TaAu (P2$_{1}$/m, no. 11), using the VAu cell parameters by r²SCAN -> mean Fermi velocity 5.704 10⁵ m/s
MoRu$_{3}$ (Pmmn, no. 59) by LDA (remark: doubtful: it includes the strain energy of another functional's geometry) -> formation energy -0.03 eV per atom
AlGaTe$_{3}$ (Cc, no. 9), (100) plane strained biaxially by +2% by PET-OMat-S (machine-learned potential) -> lowest optical phonon at the zone centre (negative if imaginary) 32.77 cm⁻¹
CdZn$_{4}$Te$_{5}$ (R3m, no. 160) by SevenNet-l3i5 (machine-learned potential) (remark: without LO-TO splitting) -> highest zone-center phonon 173 cm⁻¹
KIrS2 (R3m), +3% uniaxial strain along [0001], other dimensions held by PET-OMAD-S+D3(BJ) (machine-learned potential) (remark: without LO-TO splitting) -> highest zone-center phonon 348 cm⁻¹
ZrNiSi (I4/mmm, no. 139) by GGA-PBEsol -> resistivity times mean free path, ρλ (in the basal plane) 15.04 10⁻¹⁶ Ω m², resistivity times mean free path, ρλ (along c) 8.292 10⁻¹⁶ Ω m², Poisson's ratio (Hill average) 0.253, longitudinal speed of sound in a polycrystal 6.765 km/s, transverse speed of sound in a polycrystal 3.893 km/s, elastic Debye temperature 524.1 K
MoPt$_{4}$ (I4/m, no. 87) by LAK -> density of states within about 0.4 eV of the Fermi level 0.888 states/eV per atom
InBN2 (P-4m2), +1.5% biaxial strain in the (110) plane, other dimensions held by HSE06 -> computed smallest direct gap 1.782 eV
SrCa$_{3}$S$_{4}$ (P4/mmm, no. 123), uniaxial strain ε = -1.5% along [110] by vdW-DF2 -> computed band gap 2.53 eV
AgBa$_{2}$ReO$_{6}$ (Fm$\bar{3}$m, no. 225) by SCAN -> volume 15.0 Å³ per atom
Nb2CuCS2 (P3m1), at 2.5 GPa by SevenNet-0 (machine-learned potential) -> volume 14.6 Å³ per atom
Zr$_{3}$Co$_{2}$In$_{3}$ (P$\bar{6}$2m, no. 189) by MACE-MPA-0 (machine-learned potential) -> lowest optical phonon at the zone centre (negative if imaginary) 73.56 cm⁻¹
Na4Br3F (Pm-3m) by GGA-PBEsol -> electron effective mass 0.36 electron masses
Cs3ClI2 (P-3m1) by r2SCAN+D4 -> formation energy -2.04 eV per atom
Ti$_{2}$InN (R3m, no. 160) by r²SCAN -> volume 14.3 Å³ per atom
Mg$_{2}$TiSn (P4/mmm, no. 123) by MACE-MPA-0 (machine-learned potential) -> bulk modulus 65 GPa